At the GGA-PBEsol level, hexagonal Ta2SrBa3O9 in P63/mmc (under biaxial strain of -2.4% in the (10-10) plane, other dimensions fixed) shows a computed bandgap of 3.9 eV.
At the PBE+D4 level, an atomically thin sheet of GaS (+1.5% in-plane uniaxial strain perpendicular to the shortest lattice vector) shows an elastic strain energy of 1.641 meV atom⁻¹ and a 2D uniaxial stress σ (positive in tension) of 1.233 N/m.
According to r²SCAN, tetragonal TaScBa2O6 in P4/mmm (biaxially strained by -3.6% in the (001) plane) (remark: doubtful) has an electron band mass of 0.44 m_0.
At the PET-OMAD-S (machine-learned potential) level, hcp Cd (under biaxial strain of -4.5% in the (0001) plane, other dimensions fixed) (remark: without LO-TO splitting) shows a top zone-centre optical mode of 128 cm-1.
According to revPBE, cubic NbHfCaCsO6 in F-43m has an electron band mass of 0.53 m_0.
At the TPSS level, tetragonal TiZrSr2O6 in P4/mmm shows a volume of 13 Å³/atom.
According to GGA-PBE, an atomically thin sheet of ZrSe2 (with the lattice vectors of VSe2) has a DOS within ~0.2 eV of E_F of 0.370 states/eV per atom.
At the PW91 level, tetragonal Sn2CSi in P-4m2 shows an E_f of 0.7 eV atom⁻¹.
At the GGA-PBEsol level, tetragonal LaLiSb2O7 in I-4m2 (biaxially strained by -4.5% in the (001) plane) shows an electron band mass of 0.27 m_0.
At the PET-OMat-S+D3(BJ) (machine-learned potential) level, trigonal V2ScK2CsO8 in P-3m1 (ε_[11-20] = -2%, uniaxial) shows a volume of 16 Å³/atom.
According to GGA-PBE, tetragonal ordered Ta0.5Nb0.5C in P4/mmm has a volume of 11 Å³/atom.
According to CHGNet 0.3.0 (machine-learned potential), tetragonal Al2BiLaO6 in I-42m (biaxially strained by -1.5% in the (001) plane) has a volume of 11 Å³/atom.